Calculated properties

compound & case & theory & remark & E(initial) w.r.t. isolated passivated site (q = 0) + gas-phase HF [eV] & relative energy of the final state (zero = neutral passivated site alone + HF gas) [eV] & reaction energy for infinitely separated reactants and products [eV] \\
\hline
Si dangling bond back-bonded to two Si and one O near the Al$_2$O$_3$/Si(001) interface & 0.6 Å into the Si from interface 2, the lower (001) face of Si against Al2O3, total charge 0, reaction: Si-H + HF → Si-F + H2 & HISS & one path at one site in one model; not checked against measurements & 0.14 & -0.95 & -1.19 \\